DFT results

a-InGaZnO4 (6.9 OH/nm²), surface O atom (bonded to Ga, Zn and In, and to Zr of the adsorbate; 1.9 Å below the adsorbate-free surface's top heavy atom) beside the adsorbed product of the step O-H* + O-ZrCl3* → (O)2ZrCl2* + HCl (earlier: ZrCl4 binds at O-H and loses Cl as HCl), surface coverage 0.86 nm⁻² by HSE06 ΔSCF on r²SCAN+rVV10 geometries (remark: its lab check passed, but had no case like this; one small patch, and a learned potential made the glass; the surface is metastable, as it has a lower form; the product may have lower forms) -> E_B(O 1s) (adsorbate-free surface E_vac = 0, calibrated to one experimental line) 534.99 eV, oxygen 1s core-electron binding energy shift (ΔCEBE) from the same level in the substrate 0.45 eV
monoclinic ZrO2 [P21/c], N on O's site next to Nb on Zr's site, charge 0, on the O site with 4 Zr at 2.15 to 2.27 Å by r2SCAN -> net Bader charge of one zirconium atom located 2.8 Å from the centre of the defect 2.63 e, net Bader charge of one zirconium atom located 3.1 Å from the centre of the defect 2.64 e, net Bader charge of one oxygen atom located 3.1 Å from the centre of the defect -1.28 e, net Bader charge of one oxygen atom located 3.2 Å from the centre of the defect -1.29 e, partial charge q from Bader analysis of one O atom 3.4 Å away from the defect center, the lower in signed value of 2 types there -1.36 e, mean Bader charge on the 2 O atoms in the higher-valued of 2 groups at 3.4 Å from the defect centre -1.29 e